r2SCAN ΔSCF on r2SCAN+rVV10 geometries gives a surface Si atom (bonded to 3 Si, and to Cl of the adsorbate; 0.3 Å below the adsorbate-free surface's top heavy atom; one of 2 alike) beside reacted SOCl2 (split into OS (on Si) and 2 × Cl (on Si)) on bare Si(100) in the p(2×2) buckled-dimer reconstruction (0.85 nm⁻² coverage) (remark: its lab check passed, but had no case like this; other products may be lower) a core-level Si 2p3/2 binding energy (from the vacuum level of the adsorbate-free surface, calibrated to one measured line) of 105.02 eV, a core-level Si 2p3/2 binding-energy shift (relative to the substrate's own line) of 0.78 eV, an initial-state part of the Si 2p3/2 shift (relative to the substrate's own line) of 0.56 eV and a final-state (screening) part of the Si 2p3/2 shift (relative to the substrate's own line) of 0.22 eV.

r2SCAN with half a core hole gives an O atom (neighbours Zn at 1.94 Å (which has 4 O), Zn at 2.08 Å (6 O), In at 2.10 Å (6 O), Zn at 2.13 Å (5 O)) in a-InGaZnO₄ (melt-quench model no. 7, without defects, 1 eV smearing, energy calibration from the experimental ZnO peak position) (remark: such values missed their lab check; a learned potential made the glass) an onset of the O K-edge absorption (where the cross-section reaches 0.25 Mb) of 531.39 eV, a centroid of the O K-edge absorption (over 528 to 548 eV) of 538.82 eV, a peak energy of the O K-edge absorption (1st of 3 peaks) of 533.6 eV, a peak energy of the O K-edge absorption (2nd of 3 peaks) of 535.6 eV and a peak energy of the O K-edge absorption (3rd of 3 peaks) of 541.3 eV.

r²SCAN gives Al on the B site (AlB) in hexagonal boron nitride (0 charge state, lattice parameters fixed at experimental values) (remark: such values missed their lab check, which had only other elements) an initial-state B 1s binding-energy shift from the perfect crystal (mean over 6 atoms 2.7 Å from the defect's centre, the lower in value of 2 sorts there) of -0.34 eV, an initial-state B 1s binding-energy shift from the perfect crystal (one atom 2.7 Å from the defect's centre, the higher in value of 2 sorts there) of 0.81 eV and an initial-state B 1s binding-energy shift from the perfect crystal (mean over 2 atoms 2.8 Å from the defect's centre) of 0.80 eV.

transition-state theory on optB88-vdW//r2SCAN+rVV10 (no better than guessing on published processes) predicts that the initial uptake of HfCl4 after the inhibitor butanethiol (100 Pa; a full layer wherever it stays) on bare TiC(100) versus amorphous SiO2 with 4.1 OH per nm² (precursor at 10 Pa) (remark: r2SCAN+rVV10 missed its lab check on sticking probabilities; first steps on ideal surfaces, not a film's selectivity; one patch of a glass that a learned potential made; the slab has a lower form; this approach missed its lab check on selectivity) has a log10 of the uptake rate on TiC(100) over that on SiO2 (150 °C) of 0.0, a log10 of the uptake rate on TiC(100) over that on SiO2 (250 °C) of 0.0 and a log10 of the uptake rate on TiC(100) over that on SiO2 (350 °C) of 0.1.

harmonic transition-state theory on r2SCAN+rVV10//rev-vdW-DF2 gives the reaction Ru(chd)(CO)* → Ru(CO)* + chd* on Ru(10-11) (chd: 1,3-cyclohexadiene) (remark: the same calculation in rev-vdW-DF2 missed its lab check on barriers; close to its periodic image, so may depend on the cell's size; the barrier may be too low, as DFT didn't follow the whole path; DFT didn't follow the whole path) a log10 of the forward rate constant in s⁻¹ (200 °C) of -2.0, a log10 of the forward rate constant in s⁻¹ (300 °C) of 0.6, a log10 of the forward rate constant in s⁻¹ (400 °C) of 2.5 and a log10 of the backward rate constant in s⁻¹ (300 °C, per site at unit coverages) of 0.9.

r2SCAN+rVV10 gives a supported W_4 cluster on bare AlN(101̄0) (adsorbed without reacting with the surface) (remark: this method missed its lab check) an energy of the heaped or upright form less the flat-lying form of 0.67 eV.

B2GP-PLYP-D3(BJ)//ωB97X-D3(BJ) predicts that the fragmentation of gaseous Sb(OH)₃ into Sb(OH)₂ and OH⁻ upon electron capture (remark: not checked against measurements) has a thermochemical threshold energy at 0 K of 2.08 eV.

r²SCAN gives N on the O site (NO) in monoclinic hafnium(IV) oxide (space group P2₁/c, No. 14) (at the O site with 3 Hf neighbors (average distance 2.08 Å), spin moment 1 μB in the +4 charge state and 0 μB in the +3 charge state, with the +3 charge state in a metastable structure) (remark: it has rearranged away from the named sites; one charge is never the lowest (negative U); from an extrapolated curve; such values missed their lab check) a relaxation energy (charge +4, from the geometry of charge +3) of 1.61 eV and a Huang Rhys factor (charge +4, from the geometry of charge +3) of 49.

r2SCAN-D4//PBE0-D3(BJ) predicts that the gas-phase reaction HCOOH → HCO + OH (remark: not checked against measurements) has a reaction enthalpy at 298 K of 446.6 kJ/mol.

ωB97M(2)//PBE0-D3(BJ) predicts that the gas-phase reaction MoO(NH2)4 → MoO(NH2)3 + NH2 (remark: not checked against measurements) has a bond dissociation enthalpy at 298 K of 223.9 kJ/mol.

r2SCAN with semicore states predicts that an O atom (bonded to 2 Ga and 2 Zn at 1.89 to 2.45 Å) in amorphous Ga-Zn oxide (Ga:Zn = 1:2) (defect-free, quenched sample 1) (remark: such values missed their lab check; a learned potential made the glass) has a quadrupole coupling C_Q of ¹⁷O of 4.31 MHz.

r2SCAN molecular dynamics predicts that one impact of a neutral 35 eV Ar atom on bare Mo(110) (incident along the normal, on a line that passes 0.87 Å from Mo at the top and 0.84 Å from Mo 2.1 Å below the top, slab at 0 K, depths below the host's highest atom, negative above it) (remark: one trajectory, not a mean) has a kinetic energy of the projectile (at 29.3 fs) of 10.96 eV, a kinetic energy of the projectile (at 38.1 fs) of 8.70 eV, a kinetic energy of the projectile (at 59.6 fs) of 9.57 eV, a kinetic energy of the projectile (at 69 fs) of 10.13 eV, a kinetic energy of the projectile (at 78.2 fs) of 10.30 eV and a kinetic energy of the projectile (at 96.6 fs) of 10.33 eV.

scalar-relativistic r2SCAN gives an isolated pair of neutral Li and Hf atoms (lowest electronic state found) a highest occupied orbital energy (0.4 Å apart) of -4.91 eV, a highest occupied orbital energy (0.45 Å apart) of -4.67 eV, a highest occupied orbital energy (0.5 Å apart) of -4.53 eV, a highest occupied orbital energy (0.6 Å apart) of -4.28 eV, a highest occupied orbital energy (0.7 Å apart) of -4.11 eV and a highest occupied orbital energy (0.8 Å apart) of -4.02 eV.

PBEsol in Quantum ESPRESSO on r2SCAN+rVV10 geometries predicts that a short-circuited ZrN(111)/Al₀.₆₇Sc₀.₃₃N(0001)/ZrN(111) capacitor with a wurtzite film and Zr-terminated electrodes (8 cation layers, ordered alloy whose minority cations form zigzag chains, rocksalt ZrN pseudomorphic to the film, single ferroelectric domain, abrupt junctions) (remark: the same calculation in HSE06 missed its lab check; a band edge may be pinned at the Fermi level) has an electron barrier (interface that the polarization points away from) of 0.62 eV, an electron barrier (interface that the polarization points toward) of 0.23 eV, a hole barrier (interface that the polarization points away from) of 2.11 eV and a hole barrier (interface that the polarization points toward) of 2.50 eV.

ωB97X-D3(BJ) predicts that gaseous VMe⁻ (quartet, anion of: methylvanadium) has a zero-point energy of 0.889 eV, a lowest harmonic wavenumber of 429 cm-1 and a highest harmonic wavenumber of 3019 cm-1.

optB88-vdW//r2SCAN+rVV10 predicts that the reaction [C4H9S]* + Ru(EtCp)2 → EtCp* + [C4H9S]Ru(EtCp) (Ru(EtCp)2 = bis(ethylcyclopentadienyl)ruthenium) at a full inhibitor layer of butanethiol (bound by BuSH + OH* → C4H9S* + H2O; 5.7 per nm²), less one molecule per cell, on wurtzite CoO(0001) with 5.7 bridging OH per nm² (a model of native cobalt oxide) (1.40 nm² surface unit cell) (remark: not checked against measurements; from a constrained structure, not a true saddle; its electronic state is in doubt; this method nearly closes the oxide's gap) has a transition-state energy (relative to the separated reactants) of 5.53 eV and an activation barrier (from the adsorbed state) of 6.33 eV.

r²SCAN gives diffusion of the Al self-interstitial along the Σ9 (221)[1-10] symmetric tilt grain boundary in CsCl-type NiAl (remark: not checked against measurements; the defect's lowest form includes an antisite, and might come apart) a migration barrier (along [1-10]) of 1.06 eV, a migration barrier (along [11-4]) of 2.27 eV, a migration barrier in the easiest direction minus the bulk's of 0.68 eV and a migration barrier in the easiest direction minus the bulk's, plus the segregation energy of -4.38 eV.

r2SCAN+rVV10 predicts that the reaction O-Hf(NEtMe)3* + H2O2 → O-Hf(NEtMe)2(OOH)* + HNEtMe (co-reactant's ligand exchange; following O-H* + Hf(NEtMe)4 → O-Hf(NEtMe)3* + HNEtMe; the grafted Hf is bonded to one O and one OH of the surface) on hydroxylated α-cristobalite SiO₂(101) with 4.9 single silanols per nm² (surface cell area 1.63 nm²) has a length of the new Hf-O bond in the product of 2.08 Å and a length of the new H-O bond in the product of 0.97 Å.

r2SCAN+rVV10 predicts that B-substituted Al₀.₆₇Sc₀.₃₃N in the zinc blende structure, with a B cation site fraction of 12.5% (zero external stress, random alloy modelled by one Al₂₆Sc₁₆B₆N₄₈ SQS) has an effective coordination number of N of 3.2 and a mean bond length of N of 1.837 Å.

RPBE gives Mn at the coincidence interface of Mo(110) with Si-terminated 3C-SiC(111) (one solute atom per 0.84 nm², matched at 6:5 surface cells, rotated by 19.5°, SiC strained by 2.3% and 0.2%) (remark: the same calculation in r2SCAN missed its lab check; an idealized interface, with no sites tried inside the SiC; includes a transfer of charge that parted faces wouldn't have) a Rice-Wang change in the work of separation per solute atom (negative if embrittling) (solute on the SiC fracture surface) of -0.19 eV.

RPBE//r2SCAN+rVV10 gives the etch step *AsH + HCl(g) → Cl (on 2 Ga) + *AsH-H (HCl splitting its H-Cl bond) on GaAs(100)-(2×2), ending in As dimers with one H each (surface unit cell of 1.28 nm²) (remark: not checked against measurements) an adsorption energy before reaction (negative if bound) of 0.06 eV and a reaction energy (from the separated reactants to the product) of -0.37 eV.

r2SCAN+rVV10 gives the reconstructed fluorinated (010) surface of β-Ga₂O₃, with F in terminal and bridging sites, following adsorption of 2.9 HF per nm² (surface unit cell of 1.37 nm²) (remark: a rebuilt layer, which a real surface needn't reach; from a provisional projection) a mean ICOHP of the intact back bonds to Ga before the modification (lifted surface O bonded to 2 H of the added atoms) of -5.70 eV and a mean ICOHP of the intact back bonds to Ga after the modification (lifted surface O bonded to 2 H of the added atoms) of -5.06 eV.

r2SCAN ΔSCF on r2SCAN+rVV10 geometries predicts that a surface Si atom (bonded to 3 Co, and to N of the adsorbate; 0.1 Å above the adsorbate-free surface's top heavy atom) beside intact adsorbed ZrCp(NMe2)3 on bare CoSi₂(111) slab whose topmost trilayer is Si–Co–Si (0.91 nm⁻² coverage) (remark: its lab check passed, but had no case like this) has a core-level Si 2p3/2 binding energy (from the Fermi level, calibrated to one measured line) of 99.36 eV, a core-level Si 2p3/2 binding-energy shift (relative to the substrate's own line) of -0.03 eV, an initial-state part of the Si 2p3/2 shift (relative to the substrate's own line) of -0.03 eV and a final-state (screening) part of the Si 2p3/2 shift (relative to the substrate's own line) of 0.00 eV.

r2SCAN+rVV10 predicts that the reaction GeH4(g) + Cl* → GeH3* + HCl(g) (exchange with a surface group; the two bonds swap partners) at a surface Ge atom next to Si on Cl-covered Si(001)-2×1 (2.36 nm² cell) (remark: not checked against measurements; includes a rearrangement after desorption) has an overall barrier (largest rise from any state to a later one, desorption included) of 1.51 eV.

r²SCAN gives H trapped at a vacancy in Hf (space group P63/mmc) (vacancies in equilibrium, under 1 bar of H2, if no compound forms) (remark: not checked against measurements) a log10 of the solubility in H atoms per host atom (100 °C) of -25.1, a log10 of the solubility in H atoms per host atom (400 °C) of -15.1 and a log10 of the solubility in H atoms per host atom (800 °C) of -10.5.

RPBE-D3//r2SCAN+rVV10 predicts that AlEt3 adsorbed on bare rutile SnO2(110) (coverage 0.78 per nm², reacted: split into AlC2H5 (on O) and C4H10 (unbound), 2 Al-C bonds opened and 1 C-C bond formed) (remark: not checked against measurements; electrons probably enter the slab's conduction band, so it's sensitive to the cell and method; depends on the slab's thickness; counts from the monomer, though the vapour can be largely dimers; other products may be lower) has a reactive adsorption energy from the gas (negative if exothermic) of -4.54 eV.

transition-state theory on HSE06-D3(BJ)//r2SCAN+rVV10 gives the reaction O-H* + Hf(NMe2)4 → O-Hf(NMe2)3* + HNMe2 (Hf(NMe2)4 = tetrakis(dimethylamido)hafnium) at a full inhibitor layer of trimethoxy(propyl)silane (bound by Si(nPr)(OMe)3 + H* → SiC5H13O2* + CH4O; 1.6 per nm²) on amorphous Ta2O5 with 4.7 OH per nm² (1.27 nm² cell, gas at 10 Pa) (remark: not checked against measurements; one patch of a glass that a learned potential made; other bonds change too; the slab has a lower form; with estimated vibrations) a log10 of the net rate per site in s⁻¹, ignoring competing reactions (150 °C) of 4.1, a log10 of the net rate per site in s⁻¹, ignoring competing reactions (250 °C) of 4.0 and a log10 of the net rate per site in s⁻¹, ignoring competing reactions (350 °C) of 3.1.

HSE predicts that cobalt diantimonide (CoSb₂) (space group Pnnm, No. 58) (at the r2SCAN equilibrium geometry, lattice constants ordered c < a < b) has a mean Fermi velocity of 8.05 ×10⁵ m/s.

B3LYP-D4/C-PCM with no outer waters gives [Fe(NCS)(H₂O)₅]²⁺ dissolved in water (octahedral, sextet, ligand bound by 1 N; ligand, in any protonation state: thiocyanate) a bond length from Fe to the ligand's N of 1.898 Å, a shortest bond length from Fe to water of 2.076 Å and a longest bond length from Fe to water of 2.126 Å.

LAK on r2SCAN geometries predicts that a Zn atom (bonded to 4 O at 1.91 to 2.42 Å) in a-InGaZnO (In:Ga:Zn = 1:3:2) (defect-free, melt-quenched sample 5) (remark: such values missed their lab check; a learned potential made the glass) has a quadrupole coupling C_Q of ⁶⁷Zn of 38.8 MHz.

HSE06 ΔSCF on r2SCAN+rVV10 geometries gives a C atom (bonded to H and 2 C, and to Al of the surface) of intact adsorbed benzene on clean α-Al₂O₃(0001) (0.73 nm⁻² coverage) (remark: not checked against measurements) a core-level C 1s binding-energy shift (relative to C bonded to H and 2 C in gaseous C6H6) of 0.26 eV.

r2SCAN+rVV10 gives a rutile cell of 16 TiO₂ formula units with 1 O replaced with N and 1 H inserted interstitially (space group Cm, lowest-energy configuration sampled, fully relaxed at zero pressure) (remark: not checked against measurements; the rutile cell can't hold a distortion that may lower it) a mean bond length of Ti of 1.955 Å, a shortest bond of Ti of 1.862 Å, an effective coordination number of Ti of 5.9, a largest displacement of Ti from its ideal site of 0.15 Å, a largest displacement of N from its ideal site of 0.19 Å and a largest displacement of O from its ideal site of 0.08 Å.